First-principles data

With DFT (r2SCAN), we obtain for LaRh2IrGa4 (space group R-3m) a formation energy of -0.70 eV per atom.
Calculations on WNi2Ir (space group Pmmn) with DFT (r2SCAN) yield a formation energy of -0.15 eV per atom.
Calculations on La2Ru2Ge2B (space group C2/m) with DFT (r2SCAN) yield a formation energy of -0.77 eV per atom.
With DFT (r2SCAN), we obtain for TaCoNi14 (space group Amm2) a formation energy of 0.00 eV per atom.